Calculated properties

Q: What does HISS give for interstitial O near the a-Al2O3/a-InGa3Zn2O8 interface (6.4 Å into the amorphous InGa3Zn2O8 from interface 2, bonded to 1 O at charge +2, bonded to 1 Ga + 2 In + 1 Zn at charge -2, Fermi level at the VBM of amorphous InGa3Zn2O8, against O2 molecules) (remark: one site in one model; the defect moves or rebonds away from this site; not checked against measurements)?
A: The defect formation energy E_f for q = 0 is 0.77 eV, the defect formation energy E_f for q = -1 is 3.61 eV and the defect formation energy E_f for q = -2 is 5.17 eV.

Task: estimate the RPBE//rev-vdW-DF2 result for CH2CCHCH adsorbed on the Ir (111) facet (remark: the same calculation in rev-vdW-DF2 missed its lab check).
Answer: formation energy with CH4(g) and H2(g) as reference states 4.65 eV

Q: What does HSE give for a-Ga-Zn-O (Ga:Zn = 1:1) containing an O_i defect (peroxide-type site, coordination in charge state 0: O_a (Ga 1.88 Å, Zn 1.99 Å), O_b (Zn 1.98 Å, Zn 1.98 Å), Fermi level: CBM, reference: ½O2) (remark: a learned potential made the glass; not checked against measurements, and a related check on crystals missed; a single hole may be bound too weakly; one site in one model)?
A: The E^f (q = -1) is 0.37 eV.

Task: estimate the r²SCAN result for an H interstitial defect near the Al2O3–GaN(0001) interface (0.6 Å into the amorphous Al2O3 from interface 1, the Ga face, (0001), of GaN against Al2O3, bonded to 1 O at charge +1, bonded to 1 Al at charge -1, Fermi level at the VBM of GaN, against H2 molecules) (remark: one site in one model; not checked against measurements).
Answer: defect formation energy E_f for q = 0 2.55 eV